Computed values

| Crystal | Symmetry | Case | Theory | Remark | Result |
|---|---|---|---|---|---|
| α-silicon nitride | P31c | Ca replacing Si, crystallographic site 6c, frac. coords. [0.08, 0.51, 0] | DFT-HSE06 | - | 300 K emission peak width (FWHM) for capture of a CBM electron by the -1 charge state 0.72 eV |
| B1 Na2 O3 Rb1 | Pmmn | Be replacing B | r2SCAN with HSE06 band edges | further charges may be stable | 300 K emission peak width (FWHM) for capture of a CBM electron by the 0 charge state 0.74 eV |
| Br1 O4 Y3 | Cmcm | N replacing O, on the 8f position with (x, y, z) = (0, 0.27, 0.09) | r2SCAN with HSE06 band edges | - | 300 K emission peak width (FWHM) for capture of a CBM electron by the 0 charge state 0.59 eV |
| La2 O5 Pd2 | P4$_2$/m | C replacing O, Wyckoff position 8k (0.2, 0.59, 0.24) | r2SCAN with HSE06 band edges | - | 300 K emission peak width (FWHM) for capture of a CBM electron by the +2 charge state 0.35 eV |